Q: What does r²SCAN give for YAl4 (Imma)?
A: The L* (CIELAB colour) is 85, the redness (a*) is 1, the b* is -1 and the C* (CIELAB color) is 1.

Q: What does r²SCAN give for monoclinic PdAg<sub>2</sub>Zn<sub>4</sub> (P2/m)?
A: The L* (CIELAB colour) is 88, the redness (a*) is 3, the b* is 6 and the C* (CIELAB color) is 7.

Q: What does r²SCAN give for hexagonal Zr<sub>6</sub>MnTe<sub>2</sub> (P-62m)?
A: The L* (CIELAB colour) is 79, the redness (a*) is 0.00, the b* is 5 and the C* (CIELAB color) is 5.

Task: estimate the r²SCAN result for hexagonal CaIr<sub>2</sub> (P6<sub>3</sub>/mmc).
Answer: L* (CIELAB colour) 83, redness (a*) 0.00, b* 1 and C* (CIELAB color) 1